- Zn9Cu2Sc3 (Immm, No. 71): r2SCAN states at the Fermi level per eV per atom of its element (Sc 3d) 1.17, states at the Fermi level per eV per atom of its element (Cu 3d) 0.096, states at the Fermi level per eV per atom of its element (Zn 3d) 0.012